Simulation summary

Q: What does rev-vdW-DF2 with HSE06 band edges give for an interstitial arsenic atom in c-In₂O₃ (with the pure elements as reservoirs) (remark: a lower state may be missing; an unsure finite-size correction; not checked against measurements)?
A: The energy of defect formation with the Fermi level at the gap centre is 0.55 eV and the energetically most favorable charge state, Fermi level halfway between VBM and CBM is 3 e.

Task: estimate the r2SCAN with HSE06 band edges result for an interstitial carbon atom in FeSi-type RuSi (P2₁3) (with the pure elements as reservoirs) (remark: an unsure finite-size correction; a lower state may be missing; not checked against measurements).
Answer: energy of defect formation with the Fermi level at the gap centre 4.20 eV and energetically most favorable charge state, Fermi level halfway between VBM and CBM 0.00 e

Q: What does HSE06 give for an antimony dopant on an arsenic site in monoclinic As₂Se₃ (on the 4e site with 3 Se neighbours at a mean 2.43 Å, with the pure elements as reservoirs) (remark: not checked against measurements)?
A: The energy of defect formation with the Fermi level at the gap centre is -0.23 eV, the energetically most favorable charge state, Fermi level halfway between VBM and CBM is 0.00 e and the E_f(q = 0, EF = E_VBM) is -0.23 eV.

Q: What does r2SCAN with HSE06 band edges give for a calcium dopant on an indium site in rhombohedral ZnInGaO₄ (R3m) (with the pure elements as reservoirs) (remark: not checked against measurements)?
A: The energy of defect formation with the Fermi level at the gap centre is -1.31 eV and the energetically most favorable charge state, Fermi level halfway between VBM and CBM is -1 e.

Task: estimate the rev-vdW-DF2 with HSE06 band edges result for an interstitial zinc atom in CdI2-type HfS₂ (with the pure elements as reservoirs) (remark: a lower state may be missing; not checked against measurements).
Answer: energy of defect formation with the Fermi level at the gap centre -0.59 eV and energetically most favorable charge state, Fermi level halfway between VBM and CBM 2 e

Q: What does r2SCAN with HSE06 band edges give for an interstitial boron atom in cassiterite (SnO₂) (with the pure elements as reservoirs) (remark: a lower state may be missing; an unsure finite-size correction; not checked against measurements)?
A: The energy of defect formation with the Fermi level at the gap centre is -3.96 eV and the energetically most favorable charge state, Fermi level halfway between VBM and CBM is 3 e.

Task: estimate the r2SCAN with HSE06 band edges result for a niobium dopant on a zirconium site in polar orthorhombic ZrO₂ (with the pure elements as reservoirs) (remark: not checked against measurements).
Answer: energy of defect formation with the Fermi level at the gap centre 2.12 eV and energetically most favorable charge state, Fermi level halfway between VBM and CBM 1 e

Q: What does r2SCAN with HSE06 band edges give for a phosphorus dopant on a carbon site in 4H-SiC (on the 2a site with 4 Si neighbours at a mean 1.89 Å, with the pure elements as reservoirs) (remark: not converged with the cell's size; not checked against measurements)?
A: The energy of defect formation with the Fermi level at the gap centre is 1.77 eV and the energetically most favorable charge state, Fermi level halfway between VBM and CBM is 1 e.

Q: What does rev-vdW-DF2 with HSE06 band edges give for a bromine dopant on a selenium site in 2H-WSe₂ (P6₃/mmc) (with the pure elements as reservoirs) (remark: not checked against measurements)?
A: The energy of defect formation with the Fermi level at the gap centre is 1.32 eV and the energetically most favorable charge state, Fermi level halfway between VBM and CBM is 1 e.

Task: estimate the rev-vdW-DF2 with HSE06 band edges result for Cr on Ta's site in Ta3N5 (Cmcm) (on the 8f site with 6 N neighbours at a mean 2.09 Å, with the pure elements as reservoirs) (remark: not checked against measurements).
Answer: energy of defect formation with the Fermi level at the gap centre 3.28 eV and energetically most favorable charge state, Fermi level halfway between VBM and CBM 0.00 e

Q: What does rev-vdW-DF2 with HSE06 band edges give for a substitutional chlorine dopant in diamond-cubic Ge (Fd3̄m) (with the pure elements as reservoirs) (remark: an unsure finite-size correction; not converged with the cell's size; not checked against measurements)?
A: The energy of defect formation with the Fermi level at the gap centre is 1.36 eV and the energetically most favorable charge state, Fermi level halfway between VBM and CBM is -1 e.

Q: What does rev-vdW-DF2 with HSE06 band edges give for an interstitial lithium atom in rhombohedral GeTe (with the pure elements as reservoirs) (remark: a lower state may be missing; not checked against measurements)?
A: The energy of defect formation with the Fermi level at the gap centre is -0.38 eV and the energetically most favorable charge state, Fermi level halfway between VBM and CBM is 1 e.